Ca₄ZnHg₃As₄ in P1 by DFT-HSE06 → volume 25 Å³/atom
Sc₄CSe₃ in Cmmm by TM → density of states within about 0.2 eV of the Fermi level 0.365 states/eV per atom
ZrNb₂ReS₈ in P3m1, +1.6% biaxial strain in the (0001) plane by vdW-DF (remark: doubtful: a missing or small moment may come from starting with too little spin, or none) → largest spin moment on one atom 0.007 μB
Ti₄Cd₃ in P6/mmm by DFT-HSE06 (remark: doubtful) → volume 19 Å³/atom
MgCd₂Hg₂Se₅ in I4̄m2 by DFT-PBEsol → bulk modulus 51 GPa
TiSi₂C₃ in P3m1, at 5 GPa by evGW0@r2SCAN → calculated smallest direct gap 1.988 eV
CaRuPtSi2 in I-4m2 by DFT-PBEsol (remark: without LO-TO splitting) → top optical phonon 440 cm-1
RbSnAs in R3m by MACE-MPA-0 (machine-learned potential) → shear modulus (Hill average) 15.30 GPa, Young's modulus (Hill average) 37.94 GPa, elastic constant C11 50.28 GPa, elastic constant C12 13.21 GPa, elastic constant C13 12.28 GPa, elastic constant C33 43.30 GPa
AgTlSSe in I2₁2₁2₁ by MACE-MPA-0 (machine-learned potential) → volume 28 Å³/atom
Al₂TaAsO₈ in Cmmm by DFT-r2SCAN → lowest optical phonon at the zone centre (negative if imaginary) -54.29 cm⁻¹, mean electronic relative permittivity 4.126, long-wavelength refractive index (mean over directions) 2.031
CaZrP2O8 in C2/m by DFT-PBEsol → shear modulus (Hill average) 44.79 GPa, Young's modulus (Hill average) 109.8 GPa, Poisson's ratio (Hill average) 0.226, longitudinal speed of sound in a polycrystal 6.118 km/s, transverse speed of sound in a polycrystal 3.642 km/s
ordered Ba₀.₂₅Sr₀.₇₅C₂ in C2 by DFT-PBEsol → mean electronic relative permittivity 3.716, long-wavelength refractive index (mean over directions) 1.928